Computed values

[PBE+D3(BJ)] Bi2TeSe (P3m1), under biaxial strain of +2% in the (0001) plane: strain energy = 5.313 meV per atom, average in-plane stress (tensile positive) = 1.339 GPa
[r2SCAN+SOC] WSSe, two-dimensional crystal, isotropic in-plane strain of +1%: strain energy = 3.098 meV per atom, avg. in-plane σ_2D (tension > 0) = 1.662 N/m
[LDA] Pb2ZrTiO6 (PZT 50/50) (Pmm2), under biaxial strain of +2% in the (010) plane: strain energy = 6.645 meV per atom, average in-plane stress (tensile positive) = 3.861 GPa
[rigid-ion Morse (force field)] Zn2MgO3 (R3), under biaxial strain of +1.6% in the (0001) plane: strain energy = 2.636 meV per atom, average in-plane stress (tensile positive) = 2.101 GPa
[MACE-MPA-0+D3(BJ) (machine-learned potential)] Mg3CdZn4O8 (Pm), +3% biaxial strain in the (001) plane: strain energy = 11.55 meV per atom, average in-plane stress (tensile positive) = 4.601 GPa
[PBEsol] tetragonal strontium titanate, -1.5% [001] uniaxial strain: strain energy = 2.477 meV per atom, longitudinal stress in uniaxial tension (+) or compression (−) = -4.411 GPa
[PET-OMat-S (machine-learned potential)] NiPdGeSi (Pmc2_1), -2.4% [100] uniaxial strain: strain energy = 1.711 meV per atom, longitudinal stress in uniaxial tension (+) or compression (−) = -1.429 GPa
[PBEsol] K2GeF6 (P-3m1), +0.5% uniaxial strain along [0001]: strain energy = -0.069 meV per atom, longitudinal stress in uniaxial tension (+) or compression (−) = 0.199 GPa
[PBEsol] chalcopyrite ZnGeAs2 (I-42d), +4.5% biaxial strain in the (001) plane, other dimensions held: strain energy = 38.16 meV per atom, average in-plane stress (tensile positive) = 5.623 GPa
[SevenNet-0 (machine-learned potential)] Au3Ni5 (I4/mmm), under biaxial strain of -2% in the (110) plane: strain energy = 5.469 meV per atom, average in-plane stress (tensile positive) = -3.363 GPa
[PET-OMAD-S (machine-learned potential)] Ti2WTa4C7 (Cm), under biaxial strain of -2.4% in the (001) plane: strain energy = 20.01 meV per atom, average in-plane stress (tensile positive) = -13.13 GPa
[MACE-MPA-0 (machine-learned potential)] Ir2Mn5Mo (Amm2), under biaxial strain of -0.8% in the (010) plane: strain energy = 1.335 meV per atom, average in-plane stress (tensile positive) = -2.177 GPa
[MACE-MPA-0 (machine-learned potential)] Cu3Sn (P63/mmc), +1.5% uniaxial strain along [1-100]: strain energy = 0.775 meV per atom, longitudinal stress in uniaxial tension (+) or compression (−) = 1.125 GPa
[PET-OMat-S (machine-learned potential)] Al6GaAs5Sb2 (R3m), under biaxial strain of +1.6% in the (0001) plane: strain energy = 4.910 meV per atom, average in-plane stress (tensile positive) = 1.910 GPa
[BKS (force field)] SiO2 (P6222), -1% biaxial strain in the (0001) plane: strain energy = 1.359 meV per atom, average in-plane stress (tensile positive) = -1.577 GPa
[LDA] Cu2InAlO4 (C2/m), +1.6% uniaxial strain along [010]: strain energy = 1.472 meV per atom, longitudinal stress in uniaxial tension (+) or compression (−) = 2.779 GPa